cubic cobalt monosilicide in P2₁3, no. 198, freestanding 1.1 nm thick membrane with (100) surface orientation, made, 20 atomic layers, both faces Co/Si-terminated and cut 0.87 Å above the next Co/Si layer, with 5.2 N atoms/nm² adsorbed in an ordered layer on the top face, 300 K, current along the less conductive in-plane <100> axis by RPBE on rescaled r2SCAN geometries (remark: not checked against measurements; functionals differ widely on its moments) -> Sharvin conductance per unit width 2.96 G₀/nm, Sharvin conductance per unit area 0.206 ×10¹⁵ S/m², ratio of ballistic conductance per cross-sectional area to that of the bulk 2.73, electrical conductivity normalized to the bulk value for the same constant relaxation time 2.22, percentage of ballistic conductance carried by majority-spin electrons 55 %, ballistic conductance relative to the clean film along the same crystal direction 0.708
cubic tantalum nitride in Fm3̄m, no. 225, freestanding 2.92 nm thick membrane with (111) surface orientation, made, 23 atomic layers, both faces Ta-terminated, 300 K, current along [1-21] by r²SCAN (remark: not checked against measurements) -> Sharvin conductance per unit width 34.8 G₀/nm, Sharvin conductance per unit area 0.923 ×10¹⁵ S/m², ratio of ballistic conductance per cross-sectional area to that of the bulk 0.558, electrical conductivity normalized to the bulk value for the same constant relaxation time 0.396
trigonal Pt₂Al₃ in P3̄m1, no. 164, freestanding 0.8 nm thick membrane with (101̄0) surface orientation, made, 7 atomic layers, both faces Al-terminated, 300 K, current along [0001] by PBEsol on rescaled r2SCAN geometries (remark: not checked against measurements) -> Sharvin conductance per unit width 2.36 G₀/nm, Sharvin conductance per unit area 0.228 ×10¹⁵ S/m², ratio of ballistic conductance per cross-sectional area to that of the bulk 0.691, electrical conductivity normalized to the bulk value for the same constant relaxation time 0.562
ZrSi2 in Cmcm, free-standing 3.96 nm thick (010) film, 26 atomic layers, both faces Si-terminated and cut 2.14 Å above the next Zr layer, 300 K, current along [001] by PBEsol on rescaled r2SCAN geometries (remark: not checked against measurements) -> Sharvin conductance per unit width 19.8 G₀/nm, Sharvin conductance per unit area 0.389 ×10¹⁵ S/m², ratio of ballistic conductance per cross-sectional area to that of the bulk 1.03, electrical conductivity normalized to the bulk value for the same constant relaxation time 0.902
Al3Ir in P63/mmc, free-standing 0.46 nm thick (10-10) film, 4 atomic layers, both faces Al-terminated, 300 K, current along [1-210] by PBEsol + non-self-consistent spin-orbit coupling on rescaled r2SCAN geometries (remark: not checked against measurements; partly reconstructed from the ideal cut) -> Sharvin conductance per unit width 3.09 G₀/nm, Sharvin conductance per unit area 0.518 ×10¹⁵ S/m², ratio of ballistic conductance per cross-sectional area to that of the bulk 1.94, electrical conductivity normalized to the bulk value for the same constant relaxation time 1.81
cubic Al₂Sc in Fd3̄m, no. 227, freestanding 1.69 nm thick membrane with (110) surface orientation, made, 13 atomic layers, both faces Al-terminated, 300 K, current along [1-10] by RPBE on rescaled r2SCAN geometries (remark: not checked against measurements) -> Sharvin conductance per unit width 9.19 G₀/nm, Sharvin conductance per unit area 0.416 ×10¹⁵ S/m², ratio of ballistic conductance per cross-sectional area to that of the bulk 0.780, electrical conductivity normalized to the bulk value for the same constant relaxation time 0.614
cubic platinum dialuminide in Fm3̄m, no. 225, freestanding 1.25 nm thick membrane with (110) surface orientation, made, 6 atomic layers, 300 K, current along [001] by r²SCAN (remark: not checked against measurements) -> Sharvin conductance per unit width 12.4 G₀/nm, Sharvin conductance per unit area 0.767 ×10¹⁵ S/m², ratio of ballistic conductance per cross-sectional area to that of the bulk 0.833, electrical conductivity normalized to the bulk value for the same constant relaxation time 0.649
AuAl2 in Fm-3m, free-standing 0.8 nm thick (100) film, 5 atomic layers, both faces Al-terminated, 300 K, current along [011] by RPBE on rescaled r2SCAN geometries (remark: not checked against measurements) -> ballistic Landauer conductance per unit width at μ − E_F = -0.2 eV 9.20 G₀/nm, ballistic Landauer conductance per unit width at μ − E_F = -0.1 eV 9.93 G₀/nm, ballistic Landauer conductance per unit width at μ − E_F = +0.1 eV 9.94 G₀/nm, ballistic Landauer conductance per unit width at μ − E_F = +0.2 eV 9.84 G₀/nm
tetragonal ditungsten nitride in I4₁/amd, no. 141, freestanding 0.79 nm thick membrane with (001) surface orientation, made, 12 atomic layers, both faces W-terminated and cut 0.14 Å above the next N layer, 300 K, current along the more conductive in-plane <100> axis by PBEsol + non-self-consistent spin-orbit coupling on rescaled r2SCAN geometries (remark: not checked against measurements) -> Sharvin conductance per unit width 7.49 G₀/nm, Sharvin conductance per unit area 0.741 ×10¹⁵ S/m², ratio of ballistic conductance per cross-sectional area to that of the bulk 0.833, electrical conductivity normalized to the bulk value for the same constant relaxation time 0.845
cubic osmium monosilicide in Pm3̄m, no. 221, freestanding 0.21 nm thick membrane with (110) surface orientation, made, 1 atomic layer, 300 K, current along [001] by PBEsol on rescaled r2SCAN geometries (remark: not checked against measurements) -> ballistic Landauer conductance per unit width at μ − E_F = -0.2 eV 4.73 G₀/nm, ballistic Landauer conductance per unit width at μ − E_F = -0.1 eV 4.85 G₀/nm, ballistic Landauer conductance per unit width at μ − E_F = +0.1 eV 4.54 G₀/nm, ballistic Landauer conductance per unit width at μ − E_F = +0.2 eV 4.42 G₀/nm
hexagonal molybdenum phosphide in P6̄m2, no. 187, freestanding 0.65 nm thick membrane with (112̄0) surface orientation, made, 4 atomic layers, with 5.6 Cl atoms/nm² adsorbed in an ordered layer on the top face, 300 K, current along [1-100] by PBEsol + non-self-consistent spin-orbit coupling on rescaled r2SCAN geometries (remark: not checked against measurements; functionals differ widely on its moments; the adsorbed atoms are so close that they probably repel and overlap) -> ballistic Landauer conductance per unit width at μ − E_F = -0.2 eV 2.12 G₀/nm, ballistic Landauer conductance per unit width at μ − E_F = -0.1 eV 2.85 G₀/nm, ballistic Landauer conductance per unit width at μ − E_F = +0.1 eV 2.93 G₀/nm, ballistic Landauer conductance per unit width at μ − E_F = +0.2 eV 4.24 G₀/nm
cubic iridium in Fm3̄m, no. 225, freestanding 3.11 nm thick membrane with (111) surface orientation, made, 14 atomic layers, with 7.8 F atoms/nm² adsorbed in an ordered layer on the top face, 300 K, current along [10-1] by PBEsol + non-self-consistent spin-orbit coupling on rescaled r2SCAN geometries (remark: not checked against measurements) -> ballistic Landauer conductance per unit width at μ − E_F = -0.2 eV 54.0 G₀/nm, ballistic Landauer conductance per unit width at μ − E_F = -0.1 eV 54.7 G₀/nm, ballistic Landauer conductance per unit width at μ − E_F = +0.1 eV 54.4 G₀/nm, ballistic Landauer conductance per unit width at μ − E_F = +0.2 eV 53.2 G₀/nm
orthorhombic titanium disilicide in Fddd, no. 70, freestanding 0.87 nm thick membrane with (111) surface orientation, made, with a the shortest axis and c the longest, 14 atomic layers, both faces Si-terminated and cut 0.28 Å above the next Si layer, with 4.4 Cl atoms/nm² adsorbed in an ordered layer on the top face, 300 K, current along [10-1] by RPBE on rescaled r2SCAN geometries (remark: not checked against measurements) -> Sharvin conductance per unit width 4.22 G₀/nm, Sharvin conductance per unit area 0.373 ×10¹⁵ S/m², ratio of ballistic conductance per cross-sectional area to that of the bulk 0.648, electrical conductivity normalized to the bulk value for the same constant relaxation time 0.356
Co in P63/mmc, free-standing 2.98 nm thick (10-10) film, 28 atomic layers, both faces Co-terminated and cut 0.71 Å above the next layer, 300 K, current along [0001] by RPBE on rescaled PBEsol geometries (remark: not checked against measurements; a lower magnetic state may have been missed) -> ballistic Landauer conductance per unit width at μ − E_F = -0.2 eV 39.3 G₀/nm, ballistic Landauer conductance per unit width at μ − E_F = -0.1 eV 39.8 G₀/nm, ballistic Landauer conductance per unit width at μ − E_F = +0.1 eV 43.1 G₀/nm, ballistic Landauer conductance per unit width at μ − E_F = +0.2 eV 44.5 G₀/nm
cubic hafnium nitride in Fm3̄m, no. 225, freestanding 0.39 nm thick membrane with (111) surface orientation, made, 3 atomic layers, both faces Hf-terminated, 300 K, current along [10-1] by PBEsol on rescaled r2SCAN geometries (remark: not checked against measurements) -> Sharvin conductance per unit width 7.21 G₀/nm, Sharvin conductance per unit area 1.44 ×10¹⁵ S/m², ratio of ballistic conductance per cross-sectional area to that of the bulk 1.23, electrical conductivity normalized to the bulk value for the same constant relaxation time 0.503, percentage of ballistic conductance carried by majority-spin electrons 40 %
tetragonal diplatinum silicide in I4/mmm, no. 139, freestanding 0.61 nm thick membrane with (112) surface orientation, made, 3 atomic layers, 300 K, current along [1-10] by PBEsol + non-self-consistent spin-orbit coupling on rescaled r2SCAN geometries (remark: not checked against measurements) -> ballistic Landauer conductance per unit width at μ − E_F = -0.2 eV 2.46 G₀/nm, ballistic Landauer conductance per unit width at μ − E_F = -0.1 eV 2.33 G₀/nm, ballistic Landauer conductance per unit width at μ − E_F = +0.1 eV 2.79 G₀/nm, ballistic Landauer conductance per unit width at μ − E_F = +0.2 eV 3.56 G₀/nm
TaC in Fm-3m, free-standing 1.11 nm thick (110) film, 7 atomic layers, 300 K, current along [1-10] by PBEsol + non-self-consistent spin-orbit coupling on rescaled r2SCAN geometries (remark: not checked against measurements) -> Sharvin conductance per unit width 7.82 G₀/nm, Sharvin conductance per unit area 0.551 ×10¹⁵ S/m², ratio of ballistic conductance per cross-sectional area to that of the bulk 0.510, electrical conductivity normalized to the bulk value for the same constant relaxation time 0.238
cubic OsAl in Pm3̄m, no. 221, freestanding 1.91 nm thick membrane with (110) surface orientation, made, 9 atomic layers, 300 K, current along [1-10] by PBEsol on rescaled r2SCAN geometries (remark: not checked against measurements) -> Sharvin conductance per unit width 23.3 G₀/nm, Sharvin conductance per unit area 0.948 ×10¹⁵ S/m², ratio of ballistic conductance per cross-sectional area to that of the bulk 0.692, electrical conductivity normalized to the bulk value for the same constant relaxation time 0.510
trigonal ditantalum nitride in P3̄m1, no. 164, freestanding 1.17 nm thick membrane with (011̄1) surface orientation, made, 15 atomic layers, both faces Ta-terminated and cut 0.18 Å above the next N layer, 300 K, current along [11-2-3] by r²SCAN (remark: not checked against measurements) -> ballistic Landauer conductance per unit width at μ − E_F = -0.2 eV 6.96 G₀/nm, ballistic Landauer conductance per unit width at μ − E_F = -0.1 eV 7.41 G₀/nm, ballistic Landauer conductance per unit width at μ − E_F = +0.1 eV 10.1 G₀/nm, ballistic Landauer conductance per unit width at μ − E_F = +0.2 eV 10.3 G₀/nm
tetragonal molybdenum disilicide in I4/mmm, no. 139, freestanding 1.19 nm thick membrane with (101) surface orientation, made, 12 atomic layers, both faces Si-terminated and cut 0.99 Å above the next Mo layer, with 7.4 O atoms/nm² adsorbed in an ordered layer on the top face, 300 K, current along [1-1-1] by r²SCAN (remark: not checked against measurements) -> ballistic Landauer conductance per unit width at μ − E_F = -0.2 eV 7.03 G₀/nm, ballistic Landauer conductance per unit width at μ − E_F = -0.1 eV 6.16 G₀/nm, ballistic Landauer conductance per unit width at μ − E_F = +0.1 eV 4.18 G₀/nm, ballistic Landauer conductance per unit width at μ − E_F = +0.2 eV 3.87 G₀/nm
NiSi2 in Fm-3m, free-standing 1.24 nm thick (111) film, 12 atomic layers, both faces Si-terminated and cut 0.78 Å above the next Ni layer, with 8 N atoms/nm² adsorbed in an ordered layer on the top face, 300 K, current along [10-1] by r²SCAN (remark: not checked against measurements; the adsorbed layer is unstable against desorbing as molecules) -> ballistic Landauer conductance per unit width at μ − E_F = -0.2 eV 5.86 G₀/nm, ballistic Landauer conductance per unit width at μ − E_F = -0.1 eV 5.67 G₀/nm, ballistic Landauer conductance per unit width at μ − E_F = +0.1 eV 5.50 G₀/nm, ballistic Landauer conductance per unit width at μ − E_F = +0.2 eV 5.97 G₀/nm
trigonal Cu₂Al₃ in P3̄m1, no. 164, freestanding 0.78 nm thick membrane with (101̄0) surface orientation, made, 7 atomic layers, both faces Al-terminated, 300 K, current along [0001] by PBEsol on rescaled r2SCAN geometries (remark: not checked against measurements) -> Sharvin conductance per unit width 5.24 G₀/nm, Sharvin conductance per unit area 0.520 ×10¹⁵ S/m², ratio of ballistic conductance per cross-sectional area to that of the bulk 0.909, electrical conductivity normalized to the bulk value for the same constant relaxation time 0.635
cubic titanium nitride in Fm3̄m, no. 225, freestanding 1.06 nm thick membrane with (100) surface orientation, made, 5 atomic layers, with 5.6 O atoms/nm² adsorbed in an ordered layer on the top face, 300 K, current along [001] by RPBE on rescaled r2SCAN geometries (remark: not checked against measurements; partly reconstructed from the ideal cut) -> Sharvin conductance per unit width 11.6 G₀/nm, Sharvin conductance per unit area 0.839 ×10¹⁵ S/m², ratio of ballistic conductance per cross-sectional area to that of the bulk 0.764, electrical conductivity normalized to the bulk value for the same constant relaxation time 0.643, ballistic conductance relative to the clean film along the same crystal direction 0.723
Nb3Al in Pm-3n, free-standing 0.72 nm thick (100) film, 5 atomic layers, both faces Al/Nb-terminated, 300 K, current along the less conductive in-plane <100> axis by RPBE on rescaled r2SCAN geometries (remark: not checked against measurements; functionals differ widely on its moments) -> ballistic Landauer conductance per unit width at μ − E_F = -0.2 eV 5.66 G₀/nm, ballistic Landauer conductance per unit width at μ − E_F = -0.1 eV 6.26 G₀/nm, ballistic Landauer conductance per unit width at μ − E_F = +0.1 eV 3.04 G₀/nm, ballistic Landauer conductance per unit width at μ − E_F = +0.2 eV 3.75 G₀/nm
orthorhombic platinum silicide in Pnma, no. 62, freestanding 1.79 nm thick membrane with (001) surface orientation, made, 24 atomic layers, both faces Si-terminated and cut 0.66 Å above the next Pt layer, 300 K, current along [010] by PBEsol on rescaled r2SCAN geometries (remark: not checked against measurements) -> ballistic Landauer conductance per unit width at μ − E_F = -0.2 eV 11.7 G₀/nm, ballistic Landauer conductance per unit width at μ − E_F = -0.1 eV 11.2 G₀/nm, ballistic Landauer conductance per unit width at μ − E_F = +0.1 eV 9.96 G₀/nm, ballistic Landauer conductance per unit width at μ − E_F = +0.2 eV 9.91 G₀/nm
trigonal Pd₂Al₃ in P3̄m1, no. 164, freestanding 1.05 nm thick membrane with (112̄0) surface orientation, made, 5 atomic layers, 300 K, current along [0001] by RPBE on rescaled r2SCAN geometries (remark: not checked against measurements) -> ballistic Landauer conductance per unit width at μ − E_F = -0.2 eV 8.13 G₀/nm, ballistic Landauer conductance per unit width at μ − E_F = -0.1 eV 7.20 G₀/nm, ballistic Landauer conductance per unit width at μ − E_F = +0.1 eV 6.22 G₀/nm, ballistic Landauer conductance per unit width at μ − E_F = +0.2 eV 6.12 G₀/nm
cubic PtAl in P2₁3, no. 198, freestanding 1.22 nm thick membrane with (100) surface orientation, made, 10 atomic layers, both faces Al/Pt-terminated and cut 0.92 Å above the next Al/Pt layer, with 4.2 F atoms/nm² adsorbed in an ordered layer on the top face, 300 K, current along the more conductive in-plane <100> axis by r²SCAN (remark: not checked against measurements) -> Sharvin conductance per unit width 4.22 G₀/nm, Sharvin conductance per unit area 0.268 ×10¹⁵ S/m², ratio of ballistic conductance per cross-sectional area to that of the bulk 1.32, electrical conductivity normalized to the bulk value for the same constant relaxation time 1.19, ballistic conductance relative to the clean film along the same crystal direction 0.859
TiSi in Pnma, free-standing 2.93 nm thick (100) film, 36 atomic layers, both faces Ti-terminated and cut 0.86 Å above the next Si layer, 300 K, current along [001] by r²SCAN (remark: not checked against measurements) -> Sharvin conductance per unit width 7.26 G₀/nm, Sharvin conductance per unit area 0.192 ×10¹⁵ S/m², ratio of ballistic conductance per cross-sectional area to that of the bulk 0.828, electrical conductivity normalized to the bulk value for the same constant relaxation time 0.520
tetragonal copper dialuminide in I4/mcm, no. 140, freestanding 1.12 nm thick membrane with (101) surface orientation, made, 18 atomic layers, both faces Al-terminated and cut 0.34 Å above the next Cu layer, with 4.3 O atoms/nm² adsorbed in an ordered layer on the top face, 300 K, current along [010] by r²SCAN (remark: not checked against measurements) -> Sharvin conductance per unit width 7.54 G₀/nm, Sharvin conductance per unit area 0.520 ×10¹⁵ S/m², ratio of ballistic conductance per cross-sectional area to that of the bulk 0.560, electrical conductivity normalized to the bulk value for the same constant relaxation time 0.298
tetragonal Os₂Al₃ in I4/mmm, no. 139, freestanding 1.32 nm thick membrane with (110) surface orientation, made, 6 atomic layers, 300 K, current along [1-1-1] by PBEsol + non-self-consistent spin-orbit coupling on rescaled r2SCAN geometries (remark: not checked against measurements) -> ballistic Landauer conductance per unit width at μ − E_F = -0.2 eV 6.68 G₀/nm, ballistic Landauer conductance per unit width at μ − E_F = -0.1 eV 6.17 G₀/nm, ballistic Landauer conductance per unit width at μ − E_F = +0.1 eV 4.52 G₀/nm, ballistic Landauer conductance per unit width at μ − E_F = +0.2 eV 3.62 G₀/nm
cubic ScAl in Pm3̄m, no. 221, freestanding 4.06 nm thick membrane with (110) surface orientation, made, 17 atomic layers, 300 K, current along [001] by r²SCAN (remark: not checked against measurements) -> Sharvin conductance per unit width 19.3 G₀/nm, Sharvin conductance per unit area 0.369 ×10¹⁵ S/m², ratio of ballistic conductance per cross-sectional area to that of the bulk 0.972, electrical conductivity normalized to the bulk value for the same constant relaxation time 0.882
Au in Fm-3m, free-standing 1.19 nm thick (111) film, 5 atomic layers, with 6.8 H atoms/nm² adsorbed in an ordered layer on the top face, 300 K, current along [10-1] by RPBE on rescaled r2SCAN geometries (remark: not checked against measurements) -> Sharvin conductance per unit width 9.74 G₀/nm, Sharvin conductance per unit area 0.622 ×10¹⁵ S/m², ratio of ballistic conductance per cross-sectional area to that of the bulk 0.713, electrical conductivity normalized to the bulk value for the same constant relaxation time 0.557, ballistic conductance relative to the clean film along the same crystal direction 0.687